Within r²SCAN+rVV10, KGaZrBr6 [P-31c] is found to have a CBM effective mass of 11.00 m₀.
Within r²SCAN, BaZn2Hf2O7 [I4/mmm, #139] is found to have a principal component of the electric field gradient at the barium site of -4.44 ×10²¹ V/m², an EFG asymmetry (Ba) of 0.00, a magnitude of the Ba quadrupole coupling constant of 25.3 MHz, a highest-frequency Ba NQR line of 12.7 MHz, a principal component of the electric field gradient at the zinc site of 3.74 ×10²¹ V/m² and an EFG asymmetry (Zn) of 0.00.
Within r²SCAN, Ru2Rh3Pt [Cmcm] is found to have a plasma frequency of 5.77 eV, a Fermi velocity vF (rms) of 4.04 ×10⁵ m/s, a ρ0 × λ of 6.46 ×10⁻¹⁶ Ω m², a lowest free-carrier plasma energy of 4.75 eV, a max. plasma freq. of 6.82 eV and a resistivity scaling figure of merit ρλ for the best axis of 4.65 ×10⁻¹⁶ Ω m².
Rh5InGa4 [P4/mmm, #123] was studied in r²SCAN, where its interband ε2 at 0.5 eV equals 20, its interband ε2 at 0.75 eV equals 25, its interband ε2 at 1 eV equals 27, its interband ε2 at 1.25 eV equals 24, its interband ε2 at 1.5 eV equals 19 and its interband ε2 at 2 eV equals 14.